Simulation summary

PBEsol on r2SCAN+rVV10 geometries run on perovskite BaTiO3 supercell of 8 formula units with 1 Ba replaced by La and another 1 by Na, lowest arrangement found, stress-free, space group Cm, pseudocubic axes a ≤ b ≤ c (remark: not checked against measurements) finished: avg. La Born effective charge (BEC, aa component) = 4.16 e, average Born effective charge of La along the b axis = 4.24 e, average Born effective charge of La along the c axis = 4.24 e, avg. Ti Born effective charge (BEC, aa component) = 6.63 e, average Born effective charge of Ti along the b axis = 6.37 e, average Born effective charge of Ti along the c axis = 6.37 e